r²SCAN run on hexagonal gallium(III) nitride, W interstitial (W_i), net spin 1 μB at charge +3 and 2 μB at charge +2, in a metastable form at charge +2 (remark: this method missed its lab check) finished: (2+/3+) CTL above the VBM = 1.57 eV, (2+/3+) CTL below the CBM = 0.80 eV
HSE06 run on wurtzite BeO [P63mc], interstitial Co (remark: a lower state may be missing; the guest may have taken a host atom's site; less sure for a partly filled d or f shell; the host's gap may be too narrow; this method missed its lab check) finished: (2+/3+) CTL above the VBM = 1.12 eV, (2+/3+) CTL below the CBM = 8.44 eV, (+/2+) CTL above the VBM = 3.43 eV, (+/2+) CTL below the CBM = 6.14 eV
HSE06 + a hydrogenic model with r2SCAN's band mass run on B4 zinc(II) oxide, Sc replacing Zn (ScZn) (remark: less sure for a partly filled d or f shell; the host's gap may be too narrow; this method missed its lab check) finished: (0/+) CTL above the VBM = 2.51 eV, (0/+) CTL below the CBM = 0.03 eV
r²SCAN run on monoclinic HfO2 [P21/c], P on O's site, on the O site with 3 Hf neighbours at a mean 2.08 Å, net spin 0 μB at charge +5 and 1 μB at charge +4, in a metastable form at charge +4 (remark: it has rearranged away from the named sites; one charge is never the lowest (negative U); this method missed its lab check) finished: (4+/5+) CTL above the VBM = 2.14 eV, (4+/5+) CTL below the CBM = 2.44 eV
HSE06 run on zinc-blende InP [F-43m], vacancy of In next to a vacancy of P, in its lowest form at each charge finished: (0/+) CTL above the VBM = 0.29 eV, pressure dependence of the (+1/0) level above E_V, d(E_T − E_V)/dP = -46 meV/GPa, pressure coefficient of the energy separation from the (+1/0) level up to the CBM = 134 meV/GPa
DD-r2SCAN run on c-elemental silicon, pair made of a C interstitial and a N substitutional (C_i–N_Si), in its lowest form at each charge finished: (-/0) CTL above the VBM = 0.95 eV, pressure dependence of the (0/-1) level above E_V, d(E_T − E_V)/dP = -15 meV/GPa, pressure coefficient of the energy separation from the (0/-1) level up to the CBM = -2 meV/GPa
HSE06 run on cubic boron monophosphide, Fe replacing B (FeB) (remark: less sure for a partly filled d or f shell; this method missed its lab check) finished: (0/+) CTL above the VBM = 0.57 eV, (0/+) CTL below the CBM = 1.39 eV, (-/0) CTL above the VBM = 1.51 eV, (-/0) CTL below the CBM = 0.46 eV
r2SCAN+rVV10 with HSE06 band edges run on 2H-MoS2 [P63/mmc], Ge on S's site (remark: may be too deep; only probably shallow) finished: (-/0) CTL above the VBM = 0.03 eV, (-/0) CTL below the CBM = 1.45 eV
HSE06 run on vacant Se site in free-standing monolayer 1T-HfSe2 (remark: a shallow level, mostly set by the cell's size; depends on the cell's size; such values missed their lab check) finished: (+/2+) CTL above the VBM = 0.84 eV, (+/2+) CTL below the CBM = 0.53 eV, vacuum-aligned ε(+2/+1) = -5.30 eV, (0/+) CTL above the VBM = 1.14 eV, (0/+) CTL below the CBM = 0.22 eV, vacuum-aligned ε(+1/0) = -5.00 eV
DD-r2SCAN run on InGaZnO4 (indium gallium zinc oxide) [#10], native O interstitial (O_i), with its cations ordered, net spin 1 μB at charge -1 and 0 μB at charge -2 (remark: one charge is never the lowest (negative U)) finished: (2-/-) CTL above the VBM = 2.87 eV, (2-/-) CTL below the CBM = 1.21 eV
r²SCAN run on an extra In atom in amorphous Si2N2O, mean over cells' lowest sites (remark: not checked against measurements; a learned potential made the glass; charge or spin leaves the guest in some cells; the guest binds to a flaw of the glass in some cells) finished: (0/+) CTL above the VBM = 2.42 eV
r²SCAN run on HfSiO4 [I41/amd], P on Si's site, in its lowest form at each charge (remark: not checked against measurements) finished: (-/+) CTL above the VBM = 4.87 eV, pressure dependence of the (+1/-1) level above E_V, d(E_T − E_V)/dP = 21 meV/GPa, pressure coefficient of the energy separation from the (+1/-1) level up to the CBM = 4 meV/GPa